The C_Al-C_O complex in α-alumina (R-3c) (charge 0, spin 1/2, about C1 symmetry, nucleus: O with 4 Al at 1.83 to 2.00 Å, 2.6 Å from the atom with the most spin) was studied in PBEsol on HSE06 geometries, where its ¹⁷O A_iso equals -25.7 MHz, its ¹⁷O dipolar hyperfine coupling T (A∥ = a_iso + 2T) equals -9.77 MHz, its oxygen-17 quadrupole coupling constant (QCC) equals 2.22 MHz and its spin-up minus spin-down electron count in the atom's Voronoi cell equals 0.062 electrons.
An ordered monolayer of the thiol C18H38S (R-SH → RS* + ½ H2, R = octadecyl) on (0001) face of bare titanium (molecules packed at 4.49 per nm², 1 to a cell) was studied in rev-vdW-DF2 (remark: this kind of calculation missed its lab check; r2SCAN+rVV10's magnetism here may be an artefact; such tilts were far too large; without spin, though the layer may be magnetic), where its off-normal tilt of the molecular chains equals 40 deg.
Within r2SCAN, an O atom (bonded to 1 In and 3 Zn; 3.10 Å from the defect) at an O vacancy (charge +2; the missing O was bonded to 4 Zn; nearest metals Zn at 2.5 Å, Zn at 2.6 Å, Zn at 2.6 Å, Zn at 2.9 Å and Zn at 3.0 Å) in amorphous InGaZnO_x (In/Ga/Zn molar ratio 5/1/6) (remark: not checked against measurements; a learned potential made the glass; without the cell's charged background, about 0.2 eV higher per unit of positive charge; with the core hole its sign may differ) is found to have an O 1s binding energy shift without final-state effects, relative to the O average in the defect-free film of 0.16 eV and a ΔEB(O 1s, initial state) with respect to the same site in the defect-free cell of 0.29 eV.
gaseous Si(iPr)Cl2 (name: dichloro(isopropyl)silicon) was studied in binary-encounter-Bethe (BEB) theory on Hartree-Fock orbitals with an ωB97M-V threshold (remark: this method missed its lab check), where its maximum total electron-impact ionization cross section equals 16.9 Å².